Mg2Ta2O5 (R-3), no spin; DFT-r2SCAN; V/N: 11 A^3/atom
AcInTeSe (I-4m2, tetragonal); optB86b-vdW; V/N: 35 A^3/atom
GeBPO5 (P2_1/c, monoclinic); r2SCAN+rVV10; V/N: 12 A^3/atom
AlSnNbO6 (P321, trigonal), no spin; r2SCAN+U+rVV10; V/N: 11 A^3/atom
GaAl3O6 (P-1, triclinic); r2SCAN+rVV10; V/N: 10 A^3/atom
Sr3Er2Ru12O36 (Pm, monoclinic); DFT-r2SCAN; V/N: 12 A^3/atom
Zn4PF5 (P21); r2SCAN+rVV10; V/N: 14 A^3/atom
Au5Ge3F (P2_1/m, monoclinic); DFT-r2SCAN; V/N: 19 A^3/atom
Mn2IrO6 (P-42_1m, tetragonal); r2SCAN+U; V/N: 10 A^3/atom
MoAl4C3 (P-1, triclinic); DFT-r2SCAN; V/N: 14 A^3/atom
HgBeO2 (P2_1, monoclinic); r2SCAN+rVV10; V/N: 12 A^3/atom
WSi3 (Pmma, orthorhombic); DFT-r2SCAN; V/N: 15 A^3/atom
Y2MgZrTe6 (P2, monoclinic), no spin; r2SCAN+rVV10; V/N: 32 A^3/atom
GeSe3S (Pmmn, orthorhombic); r2SCAN+rVV10; V/N: 24 A^3/atom
NaYV2O6 (Pmc2_1, orthorhombic); DFT-r2SCAN; V/N: 11 A^3/atom
Tl4In2Se5 (Pna21); HSE06+D3; V/N: 28 A^3/atom
NdPd2Sb (P6_3/mcm, hexagonal), no spin; r2SCAN+rVV10; V/N: 21 A^3/atom
La3Co4Ge4 (I4/mmm, tetragonal); DFT-r2SCAN; V/N: 19 A^3/atom
VMn2GeC (Cmcm, orthorhombic); DFT-r2SCAN; V/N: 12 A^3/atom
GaNbTe3 (Cmc21); r2SCAN+rVV10; V/N: 28 A^3/atom
Hf3WN6 (P1); DFT-r2SCAN; V/N: 12 A^3/atom
CoZn2In (P42/mnm); DFT-r2SCAN; V/N: 17 A^3/atom
Ga4Bi3Sb (P-43m, cubic); r2SCAN+rVV10; V/N: 31 A^3/atom
BaCu4N2 (Cmmm, orthorhombic); DFT-r2SCAN; V/N: 16 A^3/atom
BiNiO2F (Cm, monoclinic); r2SCAN+rVV10; V/N: 13 A^3/atom
Mg3AgSb3 (R-3m); r2SCAN+rVV10; V/N: 25 A^3/atom
Bi2SnO4 (P1); r2SCAN+rVV10; V/N: 17 A^3/atom
Fe6NiIr3 (R3m, rhombohedral); DFT-r2SCAN; V/N: 13 A^3/atom
ErYO2(SeO4) (P2_1/c, monoclinic); r2SCAN+rVV10; V/N: 13 A^3/atom
BaGe2Te3 (R-3c, rhombohedral); r2SCAN+rVV10; V/N: 35 A^3/atom
MoF6·H2O (C2); r2SCAN+rVV10; V/N: 12 A^3/atom
Li3Pt4H12 (Im-3m, cubic); DFT-r2SCAN; V/N: 9 A^3/atom